r2SCAN run on Y5Rh15B4 (P4/mmm) finished: inverse volume compressibility = 190 GPa